- MoWSnS₆, neutral Sn_S (next to 2 Mo and 1 W) in a sheet, 27-atom supercell, referenced to the pure elements: SevenNet-l3i5 (machine-learned potential) formation energy E_f 1.8 eV
- Zn₂PdPt₅ (Pbam), neutral Zn_Pt (site 3 of 3), 32-atom supercell, referenced to the pure elements: SevenNet-l3i5 (machine-learned potential) formation energy E_f -0.7 eV
- Ti₅HfC₃N₃ (P4mm), neutral V_N (site 2 of 3), 48-atom supercell, referenced to the pure elements: optB88-vdW (remark: doubtful: it includes the strain energy of another functional's geometry) formation energy E_f 3.6 eV
- SnCd₃Pb₄Se₈ (Pm), neutral V_Pb (site 3 of 4), 32-atom supercell, referenced to the pure elements: GGA-PBEsol formation energy E_f 1.7 eV
- MgLaRh4 (F-43m), neutral Rh-on-Mg antisite, 24-atom cell, from the pure elements: MACE-MPA-0 (machine-learned potential) formation energy E_f 2.0 eV
- Ba2MnPt3Sn4 (P-4m2), neutral Sn vacancy (site 2 of 3), 30-atom cell, from the pure elements: DFT-LDA (remark: doubtful: it includes the strain energy of another functional's geometry) formation energy E_f 2.7 eV
- Pt₁₄HfMg (P4/mmm), neutral V_Pt (site 5 of 5), 32-atom supercell, referenced to the pure elements: GGA-PBEsol formation energy E_f 1.5 eV
- Sc₅AsTe₅ (C2/m), neutral V_Sc (site 3 of 3), 33-atom supercell, referenced to the pure elements: r²SCAN formation energy E_f 1.9 eV
- TiZrHf₂S₈ (P3m1), neutral V_S (site 1 of 8), 36-atom supercell, referenced to the pure elements: r2SCAN+rVV10 formation energy E_f 3.9 eV
- Ga₄Au₃PdBa₂ (P-4m2), neutral V_Ga (site 2 of 3), 30-atom supercell, referenced to the pure elements: r2SCAN+SOC (remark: doubtful: it includes the strain energy of another functional's geometry) formation energy E_f 1.0 eV
- CdHg5Te6 (P3m1), neutral Hg vacancy (site 1 of 5), 36-atom cell, from the pure elements: GGA-PBEsol (remark: doubtful) formation energy E_f 1.5 eV
- nickel diselenide, neutral Ni_Se in a sheet, Se-rich environment, 36 atoms per supercell: HSE formation energy E_f 2.5 eV
- Zn₃Mg₃S₄Se₂ (Cm), neutral Mg_Se (next to 1 Mg and 3 Zn), 36-atom supercell, referenced to the pure elements: HSE formation energy E_f 4.8 eV
- Pd₆ScSb (P4/mmm), neutral V_Sc, 32-atom supercell, referenced to the pure elements: SevenNet-l3i5 (machine-learned potential) formation energy E_f 4.0 eV
- BaMg2As2 (I4/mmm), neutral Li interstitial, 45-atom cell, from the pure elements: GGA-PBEsol (remark: doubtful) formation energy E_f 0.9 eV
- RhCaAsF (P4/nmm), neutral V_As, 32-atom supercell, referenced to the pure elements: GGA-PBEsol formation energy E_f 1.7 eV
- Ga₄Se₃S (Pmn2₁), neutral V_Ga (site 4 of 4), 32-atom supercell, referenced to the pure elements: DFT-LDA formation energy E_f 2.6 eV
- Ga₄Pt₃IrSr₂ (P-4m2), neutral V_Ga (site 3 of 3), 30-atom supercell, referenced to the pure elements: PET-OMAD-S (machine-learned potential) formation energy E_f 2.4 eV
- Pb7Se6Te (R-3m), neutral Se-on-Pb antisite (site 3 of 4), 42-atom cell, from the pure elements: r2SCAN+rVV10 (remark: doubtful: it includes the strain energy of another functional's geometry) formation energy E_f 2.8 eV
- platinum disulfide, neutral V_S in a sheet, S-rich environment, 36 atoms per supercell: HSE formation energy E_f 2.0 eV
- La3ScO6 (Amm2), neutral Sc-on-La antisite (site 2 of 2), 30-atom cell, from the pure elements: MACE-MPA-0 (machine-learned potential) formation energy E_f 0.8 eV
- Ga₂Mg₃GeO₈ (Cm), neutral V_O (site 8 of 8), 28-atom supercell, referenced to the pure elements: SevenNet-0 (machine-learned potential) formation energy E_f 5.7 eV
- Sn₃PbS₄ (Pm), neutral Pbᵢ, 32-atom supercell, referenced to the pure elements: HSE (remark: doubtful: it includes the strain energy of another functional's geometry) formation energy E_f 3.4 eV
- CaHfO3 (Imma), neutral O vacancy (3-fold site), 30-atom cell, from the pure elements: HSE (remark: doubtful: it includes the strain energy of another functional's geometry) formation energy E_f 7.0 eV
- Ca2NI (P63/mmc), neutral Ca vacancy, 32-atom cell, from the pure elements: GGA-PBEsol formation energy E_f 5.2 eV
- Bi2Sb2S3Te3, neutral S vacancy (next to 1 Bi and 2 Sb) in a sheet, 20-atom cell, from the pure elements: DFT-LDA (remark: doubtful: it includes the strain energy of another functional's geometry) formation energy E_f 1.3 eV
- TiTa₂C₂Si (I4mm), neutral V_Ti, 30-atom supercell, referenced to the pure elements: r²SCAN formation energy E_f 6.5 eV
- AgPd₄ (R-3m), neutral V_Ag, Pd-rich environment, 35 atoms per supercell: AM05 (remark: doubtful: it includes the strain energy of another functional's geometry) formation energy E_f 1.5 eV
- Sn₄CuAu₂Co (P3m1), neutral V_Au (next to 1 Au, 1 Cu and 6 Sn), 32-atom supercell, referenced to the pure elements: PET-OMat-S (machine-learned potential) formation energy E_f 0.9 eV
- Sr2OTe (P4/nmm), neutral O interstitial, 32-atom cell, from the pure elements: r²SCAN formation energy E_f -1.0 eV
- SrMg2In9 (P4/mmm), neutral Mg-on-In antisite (site 4 of 4), 24-atom cell, from the pure elements: SevenNet-l3i5 (machine-learned potential) (remark: doubtful: it relaxed to a cell whose proportions differ from the given one's by over 8%) formation energy E_f 0.1 eV
- AuCo₂S₄ (I4₁/amd), neutral V_S, 28-atom supercell, referenced to the pure elements: SevenNet-l3i5 (machine-learned potential) formation energy E_f 1.5 eV